{"formula": "Fe2BiSb3F16", "sg": "Cm", "xc": "DFT-PBEsol", "ΔEf [eV/atom]": -2.17}
{"formula": "CoPt3", "sg": "R-3m", "xc": "MACE-MPA-0 (machine-learned potential)", "ΔEf [eV/atom]": -0.05}